Calculated properties

fivefold site of GaF3(01-12), top Ga atom (originally bonded to 5 F) carrying 3 C2H5 (the surface has 3 F fewer), periodic surface cell, 2.01 nm² in area; r²SCAN+rVV10 (remark: a state may be metastable); Bader charge of the Ga atom 1.41 e; total Bader charge of the ligands -0.93 e; outward displacement of the Ga atom 3.78 Å; length of the Ga atom's shortest bond to the surface 1.94 Å; number of the Ga atom's remaining bonds to the surface 1